[DFT (r2SCAN)] Hf₆CoGa₂ (space group P6̄2m), (101̄0) surface, no spin: surface energy = 1.96 J/m2
[DFT (r2SCAN)] Sc₄Pt₃Ga (space group Im3̄m): volume = 17.9 Å³/atom
[DFT (r2SCAN)] Ir3Si4 (space group Pnma): energy of the cheapest swap of two unlike atoms = 1.58 eV
[DFT (r2SCAN)] Zr₂Nb₃Re (space group R3̄m), (123̄2) surface: surface energy = 2.47 J/m2
[DFT (r2SCAN)] Ca₃ZnO (space group Pm3̄m): volume = 22.2 Å³/atom
[rev-vdW-DF2] rhombohedral boron monosulfide: volume = 13.7 Å³/atom
[DFT (r2SCAN)] ScPdGa (space group Pnma): elongation of the equilibrium shape = 1.02, flatness of the equilibrium shape = 1.23, share of the equilibrium shape on its main form of face = 28 %, mean surface energy of the equilibrium shape = 1.417 J/m², formation energy of a 5 nm particle = -0.699 eV per atom, sphericity of the equilibrium shape = 0.94
[DFT (PBEsol)] Ta₂CuGa₃ (space group P6₃/mmc), (112̄0) surface: surface energy = 1.81 J/m2
[DFT (r2SCAN)] Mg₂CdO₃ (space group Immm): shear modulus = 88 GPa, Young's modulus = 221 GPa
[DFT (r2SCAN)] Sc₁₂C₅N (space group C2/m): density = 3.23 g/cm³, energy above competing phases = 14 meV/atom, cohesive energy = 5.78 eV/atom, states at Fermi level = 0.41 per eV per atom
[the study of a defect (r²SCAN+rVV10, against HSE06's band edges)] ordered AgInTe₁.₅Se₀.₅ (space group C2), interstitial phosphorus: defect's formation energy in mid-gap, under the growth that favours it = 1.98 eV, interstitial's formation energy in mid-gap, from its element = 1.96 eV
[DFT (r2SCAN)] Y₂Fe₂B₂C (space group C2/m): density = 5.74 g/cm³, energy above competing phases = 45 meV/atom, cohesive energy = 5.75 eV/atom, states at Fermi level = 0.32 per eV per atom